Simulation summary

## GeO<sub>2</sub> (Pbca, No. 61)
r2SCAN meta-GGA results
bulk modulus: 229 GPa
measured: GeO2 (rutile, P42/mnm): bulk modulus 265 GPa (single crystal, isothermal, K' assumed 4, diamond anvil cell XRD)

## Sr6Ca2YO9 (P-31m)
r²SCAN+rVV10 results
bulk modulus: 108 GPa

## LiSbSe<sub>2</sub> (Fd-3m, No. 227)
r2SCAN meta-GGA results
bulk modulus: 42 GPa

## Ti2Ta8O (C2/m)
r2SCAN meta-GGA results
bulk modulus: 195 GPa